Computed values

Rh (Fm-3m), cleavage through a sheet of Ni on Rh sites in the (111) plane, 4.0 Ni per nm² or 1 per 4 primitive cells of the plane, neutral cell, cut between atomic planes 2.19 Å apart | PBEsol on rescaled r2SCAN geometries (remark: not checked against measurements; may be of another magnetic state) | change in unrelaxed cleavage energy per Ni atom with respect to the pristine crystal: -0.10 eV | σ$_{max}$ of the rigid traction–separation curve (estimated at the r²SCAN peak position): 36.7 GPa | relative change in maximum cleavage stress with respect to the pristine crystal, estimated at the separation where the r²SCAN traction peaks: -2.9 %
B1-phase GaN with Dy occupying 4.17% of cation sites, zero stress, one Ga$_{46}$Dy$_{2}$N$_{48}$ special quasirandom structure (SQS) | HSE06 on r2SCAN+rVV10 geometries (remark: this method missed its lab check; 4f levels left out) | calculated bandgap (counting any defect levels): 1.76 eV
the aqueous conversion of [Ce(C2H6O2)(H2O)6]³⁺ (distorted square antiprismatic, doublet, ligand bound by 2 alcohol OH, protonated at coordinated alcohol O ×2) to [Ce(C2H6O2)(H2O)8]³⁺ (tricapped trigonal prismatic, doublet, ligand bound by 1 alcohol OH, protonated at alcohol O and coordinated alcohol O), balanced by liquid water; ligand, in any protonation state: ethylene glycol | ωB97M-V/SMD//B3LYP-D4 with no outer waters (remark: not checked against measurements) | ΔG⦵ at 25 °C: 3.5 kJ mol⁻¹
alpha-Al$_{2}$O$_{3}$ (R$\bar{3}$c, no. 167), $\mathrm{Cl_{O}}$–$\mathrm{C_{Al}}$ pair, lowest-energy configuration for each charge state | r²SCAN (remark: not checked against measurements) | Ω$_{rel}$ for q = +2 with E$_{F}$ at the valence-band maximum: 14.9 Å^3 | ΔV$_{rel}$ (q = +2, E$_{F}$ = E$_{C}$): 30.8 Å^3 | linear strain dependence of the formation energy under in-plane biaxial tension on (001), defect charge +2, Fermi level pinned at the valence band edge: 2 meV/% | rate of change of the formation energy with uniaxial-stress tensile strain along [100], q = +2, Fermi energy at the valence band edge, lowest value over orientations: -36 meV/% | max. dE_f/dε over orientations (uniaxial stress ∥ [100], tensile ε > 0, q = +2, E$_{F}$ = E$_{VBM}$): 67 meV/%
SiH3N(C(CH3)(NCH3))(CH3) adsorbed on Co/Si-terminated CoSi2(110) | detailed balance with unit sticking on rev-vdW-DF2 (remark: this method missed its lab check on binding energies; some starts fell apart, so it may be short-lived) | base-10 logarithm of the desorption rate constant in s⁻¹ at 200 °C: 9.7 | base-10 logarithm of the desorption rate constant in s⁻¹ at 300 °C: 11.4 | base-10 logarithm of the desorption rate constant in s⁻¹ at 400 °C: 12.6
otherwise H-covered 4H-SiC(000$\bar{1}$), reaction Al(CH3)3(g) → Al(CH3)2* + CH3* (dissociative adsorption) at two neighbouring top atoms (bare C and bare C), surface cell area 0.98 nm² | r2SCAN+rVV10 (remark: its electronic state is in doubt) | zero-point correction to E$_{ads}$ before reaction: 0.00 eV
Ru(0001) (clean), band of the C-H stretch of CH bonded to two C and two Ru (one mode per cell) at the reacting site after the step RuCp2 → Ru(C5H5)* + C5H5*, 1.0 nm² supercell | rev-vdW-DF2 (remark: such values missed their lab check in r2SCAN+rVV10; the product may have lower forms) | harmonic vibrational wavenumber ν̃: 3045 cm⁻¹
polar orthorhombic (Pca21) Hf$_{0.5}$Zr$_{0.5}$O$_{2}$ with Gd on 12.5% of the cation sites and F on 6.25% of the anion sites, no applied stress, random alloy modelled by one Hf$_{14}$Zr$_{14}$Gd$_{4}$O$_{60}$F$_{4}$ SQS, single-domain, axis convention: 1 the longest axis, 3 parallel to P on the fluorite-referenced branch | GGA-PBEsol (remark: not checked against measurements) | piezoelectric coefficient d$_{33}$: -2.3 pm/V | piezoelectric coefficient d$_{31}$: -1.8 pm/V | piezoelectric coefficient d$_{32}$: -2.1 pm/V | piezoelectric coefficient d$_{15}$: -2.1 pm/V | piezoelectric coefficient d$_{24}$: 8.5 pm/V | clamped-film piezoelectric coefficient d33,f along c: -3.73 pm/V
AlH(CH$_{3}$)$_{2}$(ad) → Al(CH$_{3}$)$_{2}$(ad) + H(ad) on Al/Ir-terminated IrAl(110) precovered with 3.9 × 10¹⁴ Al atoms/cm², 1.02 nm² surface supercell | optB88-vdW//rev-vdW-DF2 (remark: the same calculation in rev-vdW-DF2 missed its lab check on clean surfaces' barriers; it may split as it lands; no saddle was found on the path) | barrier along the proposed path, relative to the adsorbed reactant: 0.30 eV
w-AlN, $\mathrm{v_{N}}$–$\mathrm{Ca_{Al}}$ pair, q = -1, S = 1/2, approximately C1 symmetry | HSE06 | total spin population on the Al atoms: 0.61 electrons | total spin population on the Ca atoms: 0.14 electrons | total spin population on the N atoms: 0.25 electrons
one Si atom on suspended monolayer hexagonal BN with a 21.8° tilt boundary composed of pentagon and heptagon rings that has B–B bonds, side-asymmetric relaxed defect, upper side defined by convention | transition-state theory on r2SCAN+rVV10 (remark: not checked against measurements; bonds of the sheet break open; the atom probably desorbs more easily than it passes; rough, by a factor of ten or more; no tunnelling) | log10 of the hopping rate through the sheet in s⁻¹ from the landing site of a guest approaching from above, 25 °C: -24.6 | log10 of the prefactor for crossing the barrier through the sheet in s⁻¹ (from where it lands from above, 25 °C): 11.9 | log10 of the hopping rate through the sheet in s⁻¹ from the landing site of a guest approaching from above, 400 °C: -4.1 | log10 of the prefactor for crossing the barrier through the sheet in s⁻¹ (from where it lands from above, 400 °C): 12.1
product complex of the gas-phase protolysis Ta((CH3)3CN)(N(CH3)2)3 + CH3CH(CH3)OH → Ta(CH3CH(CH3)O)((CH3)3CN)(N(CH3)2)2 + HN(CH3)2, singlet state | r2SCAN-D4//ωB97X-D3(BJ) (remark: not checked against measurements) | enthalpy relative to the separated reactants at 298 K: -116.8 kJ mol⁻¹
an extra F atom in amorphous Ru37Ta37N26, mean over cells, without zero-point energy | RPBE on rescaled r2SCAN geometries (remark: not checked against measurements; a most stable site has a host atom moved to another place, and a lower one may have been missed; for H in metallic glasses such barriers are mostly above the measured ones; a learned potential made the glass) | activation energy for diffusion: 2.70 eV
bond-breaking step CH$_{3}$CH$_{2}$I* → C$_{2}$H$_{5}$* + I* on chlorine-precovered molybdenum (110), 8.9 Cl nm⁻², 1.12 nm² surface supercell | optB88-vdW//rev-vdW-DF2 (remark: the same calculation in rev-vdW-DF2 missed its lab check on clean surfaces' barriers; the barrier may be too high, as the path starts above the reactants' lowest state; the saddle is mainly another motion than the bond's breaking) | E$_{TS}$ − E$_{IS}$, with the adsorbed reactant as initial state: 1.63 eV | E$_{TS}$ − E(gas-phase reactant): 1.20 eV
As-substituted γ-InSe (R3m, 2% As on the Se site, 3.4×10²⁰ cm⁻³), bulk vdW solid, neutral dopant array, 3-fold In-coordinated site in the lower half of the layer (z), undoped-host lattice parameters from r2SCAN+rVV10, site point group 3m, SOC off | TASK on r2SCAN+rVV10 geometries (remark: not checked against measurements; another form is close in energy, and other methods may prefer it) | valence band edge shift due to doping (lowest split component): -0.502 eV | spectral weight of the lowest sublevel of the split valence band edge: 10 % | doping-induced shift of the second-lowest sublevel of the split valence band edge: 0.107 eV | Bloch spectral weight of the second level of the split VBM in order of increasing energy: 90 %
cubic BAs (F-43m), Mn on B's site, net spin 4 μB at charge 0 and 5 μB at charge -1 | DD-r2SCAN (remark: from an extrapolated curve; such barriers missed their lab check, and real ones can be far lower) | classical hole trapping barrier from configuration-coordinate potential energy curves, defect charge -1 before capture: 0.70 eV